Simulation summary

Task: estimate the r2SCAN+rVV10 result for a 6-atom Ni cluster on TiN(111), with a full layer of NH in the places of the next N (remark: an idealized termination; this method missed its lab check; reactions weren't searched for, so a lower one may exist).
Answer: energy of a form that breaks surface bonds, relative to the lowest intact form -3.07 eV

Task: estimate the r2SCAN+rVV10 result for a 3-atom Mo cluster on the clean Si₀.₅Ge₀.₅(100) surface with a p(2x2) buckled-dimer reconstruction (remark: this method missed its lab check; reactions weren't searched for, so a lower one may exist).
Answer: energy of a form that breaks surface bonds, relative to the lowest intact form -0.56 eV

Task: estimate the r2SCAN+rVV10 result for Ta_4 on β-Si₃N₄(101̄0) (4.5 NH₂ nm⁻² and 4.5 NH nm⁻²) (remark: this method missed its lab check; reactions weren't searched for, so a lower one may exist).
Answer: energy of a form that breaks surface bonds, relative to the lowest intact form -1.94 eV